ωB97X-D3(BJ) run on the gas-phase protolysis ScCp2Cl + HI → ScCp2I + HCl finished: Sc-Cl distance (reacting bond in the first reactant) = 2.37 Å, Sc-Cl Mayer bond order (reacting bond in the first reactant) = 1.00, Hirshfeld charge on the Sc in the first reactant = 0.44 e, H-I distance (reacting bond in the second reactant) = 1.61 Å, H-I Mayer bond order (reacting bond in the second reactant) = 0.99
ωB97X-D3(BJ) run on reactant adduct in the vapor-phase protolysis step ScCl3 + CH3SH → Sc(CH3S)Cl2 + HCl, spin-zero state finished: Sc-Cl distance (bond that the reaction breaks) = 2.30 Å, Sc-Cl Mayer bond order (bond that the reaction breaks) = 1.01, H-S distance (bond that the reaction breaks) = 1.35 Å, H-S Mayer bond order (bond that the reaction breaks) = 0.94, Sc-S distance (bond that the reaction forms) = 2.61 Å, Sc-S Mayer bond order (bond that the reaction forms) = 0.50